DFT results

v2-sregTM run on V2ReS4Se2 (P3m1), on the lattice of Ta2ReS4Se2 finished: electronic density of states near the Fermi level (within about 0.2 eV) = 0.596 states/eV per atom, spin polarisation near the Fermi level = 19.60 %, largest single-site spin moment (m_max) = 1.115 Bohr magnetons
DFT-r2SCAN run on Pt4WMo (C2/m), (100) biaxial strain, ε = +1.6% finished: longest Pt–X distance (X = first-shell neighbor) = 2.864 angstrom, strain component in the direction normal to (100) = -1.071 %
TASK run on VCoNiSi3 (R3m) finished: median optical transition energy = 2.840 eV
DFT-PBEsol run on PuB12 (Fm-3m) finished: lowest zone-centre optic mode frequency (negative when imaginary) = 237.0 cm-1
N12 run on TlKI2 (R-3m) finished: elastic stiffness coefficient c33 = 16.94 GPa, elastic stiffness coefficient c44 = 9.43 GPa, Hill-averaged Poisson ratio = 0.294, polycrystalline longitudinal sound velocity = 2.078 km/s, shear sound speed (polycrystalline) = 1.122 km/s, Debye temperature from elastic constants = 105.1 K
r2SCAN+rVV10 run on CrTiHf4 (Amm2) (remark: doubtful: it includes the strain energy of another functional's geometry) finished: formation energy = 0.2 eV/atom
DFT-HSE06 run on double perovskite NbLa2LiO6, -0.5% uniaxial deformation along [001] finished: calculated smallest direct gap = 5.167 eV
DFT-r2SCAN run on Mn2Ni4PtPd (Pmmm) finished: mean atomic volume = 13 Å³ per atom
TM run on Zr2HfSe3Te3 (P3m1) finished: electronic density of states near the Fermi level (within about 0.2 eV) = 0.218 states/eV per atom
DFT-HSE06 run on Ta4IrRhCo2 (Amm2) finished: calculated bandgap = 0.0 eV
r2SCANh run on Al5PSb4 (I-4) finished: calculated smallest direct gap = 2.281 eV
AM05 run on Pb3BaS4 (P4/mmm) finished: lowest zone-centre optic mode frequency (negative when imaginary) = -27.68 cm-1